{"compound": "ordered RuGe0.2Si0.8", "space_group": "R-3m, #166", "method": "DFT (PBEsol)", "formation energy from the elements [eV per atom]": -0.6}
{"compound": "Ag1 Nb2 Ru3", "space_group": "R-3m, #166", "method": "MS2", "remark": "doubtful: it includes the strain energy of another functional's geometry", "formation energy from the elements [eV per atom]": 0.3}
{"compound": "hafnium nitride (HfN)", "space_group": "F-43m, #216", "method": "DFT (PBE)", "remark": "doubtful: it includes the strain energy of another functional's geometry", "ΔE (vs. P63/mmc phase) [meV per atom]": 221.3}
{"compound": "ZrSe3", "system": "sheet", "method": "DFT (r2SCAN)", "conduction band minimum below the vacuum level [eV]": 5.0}